compound & space group & theory & result \\
\hline
CoGaSe3 & Pnma & r²SCAN & mean Bader basin volume (Co) 10.7 Å³; mean Bader basin volume (Ga) 14.6 Å³; mean Bader basin volume (Se) 28.4 Å³ \\
Ba2RhZn & R3m & r²SCAN+rVV10 & mean Bader basin volume (Ba) 45.0 Å³; mean Bader basin volume (Rh) 30.3 Å³; mean Bader basin volume (Zn) 20.7 Å³ \\